[transition-state theory on optB88-vdW//r2SCAN+rVV10] OH-covered wurtzite CoO(0001) (5.7 bridging OH/nm²) as a model for the native oxide on Co, reaction [C4H9S]* + MoCl5 → Cl* + [C4H9S]MoCl4 at a full inhibitor layer of butanethiol (bound by BuSH + OH* → C4H9S* + H2O; 5.7 per nm²), 1.40 nm² cell, gas at 10 Pa (remark: not checked against measurements; a higher saddle may lie on the way; from a constrained structure, not a true saddle; in the adsorbed product the ligand only bridges to the surface; its electronic state is in doubt; other bonds change too; this method nearly closes the oxide's gap; with estimated vibrations): common logarithm of the rate coefficient for the reverse process (per second) at 400 °C = 10.4
[transition-state theory on optB88-vdW//r2SCAN+rVV10] clean Ru(0001) surface, reaction Hf(NO3)4 → HfN4O12* (with its ring open) at a full inhibitor layer of acetylacetone (enol) (bound by Hacac → C5H7O2* + ½ H2; 2.5 per nm²), 1.57 nm² cell, gas at 10 Pa (remark: not checked against measurements; from a constrained structure, not a true saddle; the inhibitors move aside, over an unknown barrier; the rate leaves out the wait in a deeper state, so may be far too fast; the top may be a constrained point on the way into the layer; with estimated vibrations): common logarithm of the rate coefficient for the reverse process (per second) at 250 °C = -22.1, decadic logarithm of the reaction probability per incident molecule at 250 °C = -3.5
[transition-state theory on HSE06-D3(BJ)//r2SCAN+rVV10] amorphous Si3N4 with 4.3 NH2 and 4.3 NH per nm², reaction [C11H19O2]* + RuO4 → [C11H19O2]O2RuO2* at a full inhibitor layer of 2,2,6,6-tetramethyl-3,5-heptanedione (enol) (bound by Hthd + NH2* → C11H19O2* + NH3; 1.7 per nm²), 1.16 nm² cell, gas at 10 Pa (remark: not checked against measurements; its edge-sharing tetrahedra may be unusually reactive; one patch of a glass that a learned potential made; the slab has a lower form; with estimated vibrations): common logarithm of the rate coefficient for the reverse process (per second) at 250 °C = -5.8
[transition-state theory on HSE06-D3(BJ)//r2SCAN+rVV10] amorphous Al2O3 with 7.2 OH per nm², reaction O-H* + BCl3 → O-BCl2* + HCl, 1.11 nm² cell, gas at 10 Pa (remark: r2SCAN+rVV10 missed its lab check on sticking probabilities; a lower path may exist; one patch of a glass that a learned potential made; other bonds change too; the saddle may be that of another motion; the slab has a lower form; with estimated vibrations): common logarithm of the rate coefficient for the reverse process (per second) at 250 °C = 7.8, decadic logarithm of the reaction probability per incident molecule at 250 °C = 0.0
[transition-state theory on optB88-vdW//r2SCAN+rVV10] clean Mo(110) surface, reaction Mo(CO)6 → Mo(CO)5* + CO* at a full inhibitor layer of (dimethylamino)trimethylsilane (bound by SiMe3(NMe2) → SiC5H14N* + ½ H2; 2.0 per nm²), less one molecule per cell,, 1.54 nm² cell, gas at 10 Pa (remark: not checked against measurements; from a constrained structure, not a true saddle; with estimated vibrations): common logarithm of the rate coefficient for the reverse process (per second) at 250 °C = 10.6, base-10 logarithm of the per-site forward rate in s⁻¹ at 250 °C, assuming no reverse reaction = 4.2
[transition-state theory on rev-vdW-DF2//r2SCAN+rVV10] Cu2O(100) with 5.6 bridging OH/nm² (model of native copper oxide), reaction [C6H6N]* + HfCl4 → Cl* + [C6H6N]HfCl3 at a full inhibitor layer of aniline (bound by aniline + OH* → C6H6N* + H2O; 4.2 per nm²), 1.43 nm² cell, gas at 10 Pa (remark: not checked against measurements; from a constrained structure, not a true saddle; in the adsorbed product the ligand only bridges to the surface; with estimated vibrations): common logarithm of the rate coefficient for the reverse process (per second) at 250 °C = 7.7
[transition-state theory on rev-vdW-DF2//r2SCAN+rVV10] clean Cu(111) surface, reaction MoCl5 → MoCl4* + Cl* at a full inhibitor layer of butylphosphonic acid (bound by BuPO3H2 → PC4H10O3* + ½ H2; 5.4 per nm²), 1.48 nm² cell, gas at 10 Pa (remark: not checked against measurements; a higher saddle may lie on the way; a lower path may exist; from a constrained structure, not a true saddle; the inhibitors move aside, over an unknown barrier; the top may be a constrained point on the way into the layer; with estimated vibrations): common logarithm of the rate coefficient for the reverse process (per second) at 400 °C = 5.4
[transition-state theory on r2SCAN+rVV10] TiN (100), bare, reaction MoCp2H2 → MoH2(C5H5)* + C5H5* (MoCp2H2 = bis(cyclopentadienyl)dihydridomolybdenum) at a full inhibitor layer of bis(dimethylamino)dimethylsilane (bound by SiMe2(NMe2)2 → SiC4H12N* + C2H6N*; 1.1 per nm²), 1.78 nm² cell, gas at 10 Pa (remark: not checked against measurements; with estimated vibrations): common logarithm of the rate coefficient for the reverse process (per second) at 250 °C = -3.1, decadic logarithm of the reaction probability per incident molecule at 250 °C = -18.1
[transition-state theory on HSE06-D3(BJ)//r2SCAN+rVV10] amorphous WO3 with 4.1 OH per nm² (a model of tungsten's native oxide), reaction O-H* + HfCp2Me2 → O-Hf(C5H5)2Me* + CH4 (HfCp2Me2 = bis(cyclopentadienyl)dimethylhafnium), 1.46 nm² cell, gas at 10 Pa (remark: r2SCAN+rVV10 missed its lab check on sticking probabilities; a lower path may exist; one patch of a glass that a learned potential made): common logarithm of the rate coefficient for the reverse process (per second) at 250 °C = -11.6, decadic logarithm of the reaction probability per incident molecule at 250 °C = 0.0
[transition-state theory on optB88-vdW//r2SCAN+rVV10] amorphous HfO2 film surface with an areal OH density of 6.7/nm², reaction O-H* + Hf(NMe2)4 → O-Hf(NMe2)3* + HNMe2 (Hf(NMe2)4 = tetrakis(dimethylamido)hafnium) at a full inhibitor layer of iodoethane (bound by EtI → C2H5* + I*; 1.7 per nm²), 1.19 nm² cell, gas at 10 Pa (remark: not checked against measurements; one patch of a glass that a learned potential made; other bonds change too; with estimated vibrations): common logarithm of the rate coefficient for the reverse process (per second) at 250 °C = 9.2, Arrhenius-form activation energy for release of the gaseous product from the surface at 250 °C = 0.89 eV, log10 of the desorption rate constant of the gaseous product in s⁻¹ at 250 °C = 10.6, decadic logarithm of the reaction probability per incident molecule at 250 °C = 0.0
[transition-state theory on rev-vdW-DF2//r2SCAN+rVV10] amorphous SiO2 with 4.1 OH per nm², reaction [C4H9O3P]H* + MoCl5 → [C4H9O3P]MoCl4* + HCl at a full inhibitor layer of butylphosphonic acid (bound by BuPO3H2 + OH* → PC4H10O3* + H2O; 3.4 per nm²), 1.45 nm² cell, gas at 10 Pa (remark: not checked against measurements; a chelated product may be lower; an unconfirmed saddle; one patch of a glass that a learned potential made; the slab has a lower form; with estimated vibrations): common logarithm of the rate coefficient for the reverse process (per second) at 400 °C = 8.0
[transition-state theory on rev-vdW-DF2//r2SCAN+rVV10] amorphous Ta2O5 film surface with an areal OH density of 4.7/nm², reaction O-H* + Ru(EtCp)2 → O-Ru(EtCp)* + EtCpH (Ru(EtCp)2 = bis(ethylcyclopentadienyl)ruthenium) at a full inhibitor layer of aniline (bound by aniline + OH* → C6H6N* + H2O; 3.9 per nm²), less one molecule per cell,, 1.27 nm² cell, gas at 10 Pa (remark: not checked against measurements; from a constrained structure, not a true saddle; one patch of a glass that a learned potential made; the slab has a lower form; with estimated vibrations): common logarithm of the rate coefficient for the reverse process (per second) at 250 °C = 12.8
[transition-state theory on rev-vdW-DF2//r2SCAN+rVV10] bare C54-TiSi2(001), reaction Hf(NMe2)4 → C8H23HfN4* + H* (by C-H scission; Hf(NMe2)4 = tetrakis(dimethylamido)hafnium) at a full inhibitor layer of bis(dimethylamino)dimethylsilane (bound by SiMe2(NMe2)2 → SiC4H12N* + C2H6N*; 1.3 per nm²), 1.57 nm² cell, gas at 10 Pa (remark: not checked against measurements; a product has no bond to the surface, and might desorb; the slab has a lower form; with estimated vibrations): common logarithm of the rate coefficient for the reverse process (per second) at 250 °C = 10.5
[transition-state theory on rev-vdW-DF2//r2SCAN+rVV10] clean W(110) surface, reaction HfCp(NMe2)3 → C11H22HfN3* + H* (by C-H scission; HfCp(NMe2)3 = (cyclopentadienyl)tris(dimethylamido)hafnium) at a full inhibitor layer of C6H6 (bound by C6H6 → C6H5* + ½ H2; 2.7 per nm²), 1.48 nm² cell, gas at 10 Pa (remark: not checked against measurements; a product has no bond to the surface, and might desorb; with estimated vibrations): common logarithm of the rate coefficient for the reverse process (per second) at 250 °C = 8.3
[transition-state theory on r2SCAN+rVV10] AlN(0001), with NH2 on three in four of the top Al atoms and NH3 on the rest, carrying the product of N-H* + MoO2Cl2 → N-MoO2Cl* + HCl, reaction MoO2Cl* + H2 → MoHO2* + HCl, 1.00 nm² cell, gas at 10 Pa (remark: not checked against measurements; the adsorbed by-product has given its proton to another atom; the polar slab has an unscreened field; the precursor's own reaction is doubtful; the reference surface relaxed to a lower form): common logarithm of the rate coefficient for the reverse process (per second) at 250 °C = 11.3, Arrhenius-form activation energy for release of the gaseous product from the surface at 250 °C = 0.51 eV, log10 of the frequency factor for desorption of the gaseous product in s⁻¹ at 250 °C = 16.2, log10 of the desorption rate constant of the gaseous product in s⁻¹ at 250 °C = 11.3
[transition-state theory on r2SCAN+rVV10] a-MoO3 surface (4.1 OH nm⁻²) representing the native oxide of molybdenum, reaction O-H* + Ru(EtCp)2 → O-Ru(EtCp)* + EtCpH (Ru(EtCp)2 = bis(ethylcyclopentadienyl)ruthenium), 1.46 nm² cell, gas at 10 Pa (remark: this method missed its lab check on sticking probabilities; one patch of a glass that a learned potential made): common logarithm of the rate coefficient for the reverse process (per second) at 250 °C = 7.9, decadic logarithm of the reaction probability per incident molecule at 250 °C = -5.0
[transition-state theory on rev-vdW-DF2//r2SCAN+rVV10] hydroxylated (-111) surface of monoclinic ZrO2, with 4.5 bridging OH groups per nm², reaction Zr(NMe2)4 → Zr(NMe2)3* + NMe2* (Zr(NMe2)4 = tetrakis(dimethylamido)zirconium) at a full inhibitor layer of (dimethylamino)trimethylsilane (bound by SiMe3(NMe2) + H* → SiC3H9* + C2H7N; 3.0 per nm²), 1.33 nm² cell, gas at 10 Pa (remark: not checked against measurements; a higher saddle may lie on the way; from a constrained structure, not a true saddle; other bonds change too; with estimated vibrations): common logarithm of the rate coefficient for the reverse process (per second) at 250 °C = -3.9
[transition-state theory on rev-vdW-DF2//r2SCAN+rVV10] surface product of Ru(CpEt)2 + O-H* → O-Ru(CpEt)* + HCpEt on a-TiO2 with 4.1 OH sites per square nanometer, reaction Ru(EtCp)* + H2 → RuH(EtCp)* + H* (with that H on an atom that held the fragment), 1.46 nm² cell, gas at 10 Pa (remark: not checked against measurements; one patch of a glass that a learned potential made): common logarithm of the rate coefficient for the reverse process (per second) at 250 °C = 5.6
[transition-state theory on rev-vdW-DF2//r2SCAN+rVV10] native-oxide model for ruthenium consisting of a disordered RuO2 layer on Ru(0001) with 3.8 OH per square nanometre, reaction O-H* + WF6 → O-WF5* + HF, 1.57 nm² cell, gas at 10 Pa (remark: this method missed its lab check on sticking probabilities; a lower path may exist; its electronic state is in doubt; one patch of a glass that a learned potential made; other bonds change too; with estimated vibrations): common logarithm of the rate coefficient for the reverse process (per second) at 250 °C = 11.7